Task: estimate the PBEsol on rescaled r²SCAN geometries result for a free-standing 1.17 nm thick (001) film of TaAs (I41md) (8 atomic layers, unlike faces with the top one Ta-terminated, with 8.4 N atoms/nm² adsorbed in an ordered layer on the top face, 300 K, current along the less conductive in-plane <100> axis) (remark: not checked against measurements; for the clean film: a lower magnetic state may have been missed).
Answer: ballistic conductance ratio G/G_clean (same crystallographic direction) 0.910

Q: What does PBEsol + non-self-consistent spin-orbit coupling on rescaled r²SCAN geometries give for a freestanding (112) thin film (t = 0.66 nm) of niobium phosphide (NbP) (#109) (6-atomic-layer slab with inequivalent surfaces, ordered H overlayer adsorbed on the Nb-terminated top at a coverage of 3.4 atoms nm⁻², current in the [11-1] direction at 300 K) (remark: not checked against measurements; for the clean film: functionals differ widely on its moments)?
A: The ballistic conductance ratio G/G_clean (same crystallographic direction) is 0.627.

Q: What does r2SCAN give for a freestanding (001) thin film (t = 1.07 nm) of titanium disilicide (TiSi₂) (#70) (axes a, b, c in increasing length, film of 5 atomic layers with an ordered Cl adsorbate layer of 5.1 atoms per nm² on top, conduction along [1-10] at 300 K) (remark: not checked against measurements; for the clean film: magnetic here, unlike the bulk, perhaps spuriously; for the clean film: functionals differ widely on its moments)?
A: The ballistic conductance ratio G/G_clean (same crystallographic direction) is 0.910.